Q: What does r2SCAN give for a Ga atom (neighbours O at 1.83, 1.83 and 1.88 Å; H at 1.62 and 2.17 Å; nearest metal Ga at 3.05 Å; 1.62 Å from the defect) at an O vacancy holding two H (charge 0; as two H on metals; the missing O was bonded to 3 Ga; nearest metals Ga at 1.7 Å, Ga at 1.9 Å, Ga at 2.3 Å, Ga at 3.3 Å and Ga at 3.4 Å) in amorphous Ga-Zn oxide (Ga:Zn = 5:1) (remark: not checked against measurements; a learned potential made the glass; with the core hole its sign may differ)?
A: The initial-state ΔBE(Ga 1s) vs. the Ga mean in the defect-free film is 0.43 eV and the Ga 1s BE shift (initial state only, same atom, defective minus pristine) is 0.30 eV.

Q: What does r2SCAN give for a Ga atom (bonded to 4 O; 3.14 Å from the defect) at an O vacancy (charge +2; the missing O was bonded to 3 Ga; nearest metals Ga at 2.0 Å, Ga at 2.2 Å, Ga at 2.6 Å, Ga at 3.1 Å and Ga at 3.4 Å) in amorphous-phase Ga₂O₃ (remark: not checked against measurements; a learned potential made the glass; without the cell's charged background, about 0.2 eV higher per unit of positive charge; with the core hole its sign may differ)?
A: The initial-state ΔBE(Ga 1s) vs. the Ga mean in the defect-free film is 0.41 eV and the Ga 1s BE shift (initial state only, same atom, defective minus pristine) is 0.17 eV.

Q: What does r2SCAN give for a Ga atom (bonded to 4 O; 3.15 Å from the defect) at interstitial H (charge -1; as H on metal; nearest metals Ga at 1.5 Å, Zn at 2.1 Å, Ga at 2.7 Å, Zn at 2.9 Å and Ga at 3.1 Å) in amorphous Ga-Zn oxide (Ga:Zn = 1:1) (remark: not checked against measurements; a learned potential made the glass; usually not the lowest form at this charge; without the cell's charged background, about 0.2 eV higher per unit of positive charge; with the core hole its sign may differ)?
A: The initial-state ΔBE(Ga 1s) vs. the Ga mean in the defect-free film is -0.23 eV and the Ga 1s BE shift (initial state only, same atom, defective minus pristine) is -0.26 eV.

Task: estimate the r2SCAN result for a Ga atom (bonded to 4 O; 3.34 Å from the defect) at an O vacancy holding two H (charge 0; as two H on metals; the missing O was bonded to 2 Ga and 2 Zn; nearest metals Zn at 1.7 Å, Ga at 2.0 Å, Ga at 2.2 Å, Zn at 2.4 Å and Zn at 3.5 Å) in amorphous gallium-zinc oxide (2:1 Ga:Zn) (remark: not checked against measurements; a learned potential made the glass; with the core hole its sign may differ).
Answer: initial-state ΔBE(Ga 1s) vs. the Ga mean in the defect-free film 0.80 eV and Ga 1s BE shift (initial state only, same atom, defective minus pristine) 0.03 eV

Task: estimate the r2SCAN result for a Ga atom (bonded to 5 O; 3.81 Å from the defect) at interstitial H (charge -1; as a hydroxyl; nearest metals Ga at 2.3 Å, Zn at 2.6 Å, Ga at 2.6 Å, In at 2.8 Å and Zn at 2.9 Å) in amorphous In-Ga-Zn oxide (In:Ga:Zn = 1:4:1) (remark: not checked against measurements; a learned potential made the glass; metals trap two of the electrons, and in HSE06 such forms are almost never as stable as charge +1; includes a lasting rearrangement of the glass; without the cell's charged background, about 0.2 eV higher per unit of positive charge; with the core hole its sign may differ).
Answer: initial-state ΔBE(Ga 1s) vs. the Ga mean in the defect-free film 0.36 eV and Ga 1s BE shift (initial state only, same atom, defective minus pristine) -0.08 eV

Task: estimate the r2SCAN result for a Ga atom (bonded to 5 O; 3.24 Å from the defect) at interstitial H (charge -1; as H on metal; nearest metals Ga at 1.7 Å, Ga at 1.8 Å, Ga at 2.7 Å, Ga at 3.2 Å and Ga at 3.2 Å) in amorphous indium-gallium oxide (1:5 In:Ga) (remark: not checked against measurements; a learned potential made the glass; usually not the lowest form at this charge; without the cell's charged background, about 0.2 eV higher per unit of positive charge; with the core hole its sign may differ).
Answer: initial-state ΔBE(Ga 1s) vs. the Ga mean in the defect-free film -0.52 eV and Ga 1s BE shift (initial state only, same atom, defective minus pristine) -0.21 eV

Task: estimate the r2SCAN result for a Ga atom (bonded to 5 O; to 4 O without the defect; 3.96 Å from the defect) at an O vacancy holding two H (charge 0; as two H on metals; the missing O was bonded to 1 In, 1 Ga and 1 Zn; nearest metals Ga at 1.7 Å, Zn at 2.0 Å, In at 2.6 Å, Zn at 3.0 Å and In at 3.6 Å) in InGaZnO₄ (amorphous, low density, 5.24 g/cm³) (remark: not checked against measurements; a learned potential made the glass; includes a lasting rearrangement of the glass; with the core hole its sign may differ).
Answer: initial-state ΔBE(Ga 1s) vs. the Ga mean in the defect-free film 0.55 eV and Ga 1s BE shift (initial state only, same atom, defective minus pristine) 0.69 eV